DFT results

Task: estimate the DFT-r2SCAN result for La3Rh2CuIn3(10-10) surface [No. 189] (13.0-Å-thick slab).
Answer: average nearest-neighbor distance 2.845 Å, geometric slab thickness excluding atomic radii 11.85 Å and minimum nearest-neighbour distance 2.720 Å

Task: estimate the DFT-PBEsol result for a (10-10) slab of TiV2 (approximately 13 Å thick, with Ta on the outermost V sites).
Answer: average nearest-neighbor distance 2.530 Å, distance between the outermost atomic planes 11.77 Å and d_NN between a substituted site and the rest of the film 2.589 Å

Task: estimate the DFT-r2SCAN result for Ca3PdAl3Ge2(10-10) surface [No. 189] (12.0-Å-thick slab).
Answer: average nearest-neighbor distance 2.765 Å, geometric slab thickness excluding atomic radii 11.20 Å and minimum nearest-neighbour distance 2.651 Å

Q: What does DFT-r2SCAN give for RbNa2NiO2(100) surface [No. 139] (4.6-Å-thick slab)?
A: The average nearest-neighbor distance is 2.158 Å, the geometric slab thickness excluding atomic radii is 3.342 Å and the minimum nearest-neighbour distance is 1.768 Å.

Q: What does DFT-PBEsol give for a (100) film of SrZn2As2 (about 8 Å thick (on the ordered crystal's own axes), with Sb for the outermost As)?
A: The average nearest-neighbor distance is 2.657 Å, the distance between the outermost atomic planes is 7.037 Å and the d_NN between a substituted site and the rest of the film is 2.550 Å.

Task: estimate the DFT-PBEsol result for a (10-10) slab of RhPdAs (about 11 Å thick, orientation given in the ordered crystal's axes, with nickel in place of the outermost palladium).
Answer: average nearest-neighbor distance 2.419 Å, distance between the outermost atomic planes 9.300 Å and d_NN between a substituted site and the rest of the film 2.315 Å

Q: What does DFT-HSE06 give for LaY2ScO6(010) surface [No. 8] (5.6-Å-thick slab)?
A: The average nearest-neighbor distance is 2.124 Å, the geometric slab thickness excluding atomic radii is 4.259 Å and the minimum nearest-neighbour distance is 1.930 Å.

Task: estimate the DFT-HSE06 result for In2AlSb3(010) surface [No. 44] (13.5-Å-thick slab).
Answer: average nearest-neighbor distance 2.729 Å, geometric slab thickness excluding atomic radii 11.73 Å and minimum nearest-neighbour distance 2.676 Å

Q: What does DFT-HSE06 give for YGaN2(11-20) surface [No. 156] (7.0-Å-thick slab)?
A: The average nearest-neighbor distance is 1.967 Å, the geometric slab thickness excluding atomic radii is 5.665 Å and the minimum nearest-neighbour distance is 1.855 Å.

Q: What does DFT-HSE06 give for β-RbCuC2(110) surface (6.3-Å-thick slab)?
A: The average nearest-neighbor distance is 1.881 Å, the geometric slab thickness excluding atomic radii is 3.237 Å and the minimum nearest-neighbour distance is 1.243 Å.

Task: estimate the DFT-PBEsol result for a (110) slab of Ba2AuSb (about 12 Å thick, orientation given in the ordered crystal's axes, with bismuth in place of the outermost antimony).
Answer: average nearest-neighbor distance 3.355 Å, distance between the outermost atomic planes 8.746 Å and d_NN between a substituted site and the rest of the film 3.518 Å

Q: What does DFT-PBEsol give for LaCo2(11-20) surface [No. 191] (5.8-Å-thick slab)?
A: The average nearest-neighbor distance is 2.448 Å, the geometric slab thickness excluding atomic radii is 4.016 Å and the minimum nearest-neighbour distance is 2.150 Å.

Q: What does DFT-HSE06 give for the (11-20) surface of MgCN2 [R-3m] (8.2 Å film)?
A: The average nearest-neighbor distance is 1.441 Å, the geometric slab thickness excluding atomic radii is 6.629 Å and the minimum nearest-neighbour distance is 1.215 Å.

Q: What does DFT-PBEsol give for a (100) film of BaMnCoP2 (about 8 Å thick, with Ti for the outermost Mn)?
A: The average nearest-neighbor distance is 2.395 Å, the distance between the outermost atomic planes is 6.218 Å and the d_NN between a substituted site and the rest of the film is 2.321 Å.

Task: estimate the DFT-HSE06 result for MgCd2Zn2Se5(11-20) surface [No. 160] (6.2-Å-thick slab).
Answer: average nearest-neighbor distance 2.495 Å, geometric slab thickness excluding atomic radii 4.724 Å and minimum nearest-neighbour distance 2.392 Å

Task: estimate the DFT-r2SCAN result for Ti6BP2(10-10) surface [No. 189] (11.3-Å-thick slab).
Answer: average nearest-neighbor distance 2.440 Å, geometric slab thickness excluding atomic radii 9.864 Å and minimum nearest-neighbour distance 2.301 Å

Task: estimate the DFT-r2SCAN result for Ti2Ta5(100) surface [No. 139] (8.2-Å-thick slab).
Answer: average nearest-neighbor distance 2.757 Å, geometric slab thickness excluding atomic radii 6.455 Å and minimum nearest-neighbour distance 2.720 Å

Task: estimate the DFT-PBEsol result for V4GaS8(001) surface [No. 216] (9.5-Å-thick slab).
Answer: average nearest-neighbor distance 2.255 Å, geometric slab thickness excluding atomic radii 7.505 Å and minimum nearest-neighbour distance 2.181 Å

Task: estimate the DFT-r2SCAN result for MgY3Pd2CuAl2(010) surface [No. 38] (18.5-Å-thick slab).
Answer: average nearest-neighbor distance 2.739 Å, geometric slab thickness excluding atomic radii 17.23 Å and minimum nearest-neighbour distance 2.557 Å

Q: What does DFT-PBEsol give for FrLiHgSe2(100) surface [No. 119] (4.4-Å-thick slab)?
A: The average nearest-neighbor distance is 2.712 Å, the geometric slab thickness excluding atomic radii is 6.228 Å and the minimum nearest-neighbour distance is 2.441 Å.

Q: What does DFT-r2SCAN give for the (110) surface of In2Ge [Fm-3m] (7.2 Å film)?
A: The average nearest-neighbor distance is 2.914 Å, the geometric slab thickness excluding atomic radii is 4.992 Å and the minimum nearest-neighbour distance is 2.831 Å.

Task: estimate the DFT-r2SCAN result for MoRu3Al2(110) surface [No. 123] (8.4-Å-thick slab).
Answer: average nearest-neighbor distance 2.551 Å, geometric slab thickness excluding atomic radii 6.605 Å and minimum nearest-neighbour distance 2.461 Å

Q: What does DFT-r2SCAN give for VNbO4(001) surface [No. 88] (5.1-Å-thick slab)?
A: The average nearest-neighbor distance is 1.869 Å, the geometric slab thickness excluding atomic radii is 4.335 Å and the minimum nearest-neighbour distance is 1.865 Å.

Task: estimate the r²SCAN+D3(BJ) result for a two-dimensional crystal of YBr3 [No. 148] (3L).
Answer: average nearest-neighbor distance 2.797 Å, distance between the outermost atomic planes 15.92 Å and average layer spacing d_avg 6.365 Å

Task: estimate the DFT-r2SCAN result for Ta4FeRh(101) surface [No. 124] (5.9-Å-thick slab).
Answer: average nearest-neighbor distance 2.506 Å, geometric slab thickness excluding atomic radii 4.301 Å and minimum nearest-neighbour distance 2.362 Å

Q: What does DFT-r2SCAN give for Cu7Al3(100) surface [No. 12] (6.4-Å-thick slab)?
A: The average nearest-neighbor distance is 2.496 Å, the geometric slab thickness excluding atomic radii is 5.011 Å and the minimum nearest-neighbour distance is 2.438 Å.

Task: estimate the DFT-r2SCAN result for La2Rh2Pd(100) surface [No. 71] (4.6-Å-thick slab).
Answer: average nearest-neighbor distance 2.656 Å, geometric slab thickness excluding atomic radii 3.164 Å and minimum nearest-neighbour distance 2.633 Å

Task: estimate the DFT-r2SCAN result for HfAuCuIn(110) surface [No. 216] (4.6-Å-thick slab).
Answer: average nearest-neighbor distance 2.732 Å, geometric slab thickness excluding atomic radii 2.862 Å and minimum nearest-neighbour distance 2.627 Å

Task: estimate the DFT-r2SCAN result for the (001) surface of HfPdAu2 [Pmmn] (5.0 Å film).
Answer: average nearest-neighbor distance 2.765 Å, geometric slab thickness excluding atomic radii 3.204 Å and minimum nearest-neighbour distance 2.736 Å

Task: estimate the DFT-HSE06 result for the (11-20) surface of Cs5CuBi2 [R-3m] (9.7 Å film).
Answer: average nearest-neighbor distance 3.269 Å, geometric slab thickness excluding atomic radii 7.510 Å and minimum nearest-neighbour distance 2.598 Å

Task: estimate the DFT-r2SCAN result for Mg2InN(11-20) surface [No. 166] (9.6-Å-thick slab).
Answer: average nearest-neighbor distance 2.324 Å, geometric slab thickness excluding atomic radii 7.816 Å and minimum nearest-neighbour distance 1.981 Å

Q: What does DFT-r2SCAN give for the (10-11) surface of Fe2CoNi2 [R-3m] (6.4 Å film)?
A: The average nearest-neighbor distance is 2.375 Å, the geometric slab thickness excluding atomic radii is 5.068 Å and the minimum nearest-neighbour distance is 2.362 Å.